DFT results

* tetragonal Rb2Mg2BiAs in P4mm: r2SCAN+rVV10 shortest Mg–As bond length 2.77 Å, shortest Mg–Bi bond length 2.94 Å, shortest Rb–As bond length 3.64 Å, shortest Rb–Bi bond length 3.66 Å
* monoclinic Zr2NiGe2 in C2/m: r2SCAN (remark: metallic, and in good metals electrons carry most of the heat) Pugh's ductility index (B/G) 1.82, longitudinal sound velocity 5.86 km/s, transverse elastic wave velocity v_t 3.30 km/s, mean sound velocity v_m 3.67 km/s, Debye temp. 426 K, amorphous limit of the lattice thermal conductivity 1.1 W/m-K
* cubic ScRhPdBi in F-43m: r2SCAN Im ε_inter at ħω = 3 eV 12, Im ε_inter at ħω = 5 eV 8.1
* Ba7SrTi8O24 in I4mm: r2SCAN ΔE(VB1–VB2) 0.01 eV
* hexagonal CsNpTe2 in P6_3/mmc: r2SCAN+rVV10 300 K effective density of valence-band states N_V 1e+19 cm⁻³, energy separation to the next valence band of the same spin 0.00 eV, energy separation between the spin-up and spin-down valence-band maxima 1.15 eV
* hexagonal Sc3CuGa5 in P-62m: r2SCAN Drude plasma energy ħΩ_p 3.40 eV, root mean square (RMS) electron velocity on the Fermi surface 4.03 ×10⁵ m/s, figure of merit ρ_0λ 17.8 ×10⁻¹⁶ Ω m², lowest plasma frequency ω_p 2.89 eV, Drude plasma energy (maximum over directions) 3.63 eV, resistivity × MFP along the best axis 15.9 ×10⁻¹⁶ Ω m²
* Ti2Co2Ag in P4/mbm: r2SCAN real part of the relative permittivity at 633 nm 6.6, imaginary dielectric function ε_2(633 nm) 23
* tetragonal V3Co4Zn in P4/mmm: r2SCAN PDOS(E_F) of vanadium 3d orbitals per eV per atom of V 1.18, PDOS(E_F) of cobalt 3d orbitals per eV per atom of Co 0.31, PDOS(E_F) of zinc 3d orbitals per eV per atom of Zn 0.010